First-principles data

| compound | theory | remark | separation between the metal and substrate slabs [angstrom] |
|---|---|---|---|
| Rh(001) on Sr2TiO4(001) (K2NiF4 structure) | r²SCAN+rVV10 | - | 2.33 |
| Tl(0001) on LiYF4(112) (scheelite structure) | r²SCAN+rVV10 | - | 2.63 |
| Ir(001) coating on SrO-terminated SrTiO3(001) | r²SCAN+rVV10 | the interface didn't stay intact | 2.26 |
| Li(110) coating on VC(110) | r²SCAN+rVV10 | - | 1.66 |